First-principles data

## monoclinic Hf₂SiGeO₈ (space group No. 8)
GGA-PBE results
remark: doubtful: the cell and its end members may not have kept one structure
E_mix (ref. HfSiO₄ and HfGeO₄, both Ima2): 0.990 meV/atom